Calculated properties

| crystal | space group | method | ΔE$_{f}$ [eV per atom] | experiment |
|---|---|---|---|---|
| cubic La₃NdSi₄O₅N₆ | P2₁3, no. 198 | r²SCAN | -2.4 | - |
| D019 MgCd3 | P63/mmc | r²SCAN+rVV10 | -0.1 | formation enthalpy -20.8 kJ/mol for MgCd3 (298 K) |
| PdTi$_{16}$V$_{7}$O$_{40}$ | P$\bar{1}$, No. 2 | HSE | -3.0 | - |
| KZr3O2N2 | R-3m | r²SCAN | -2.3 | - |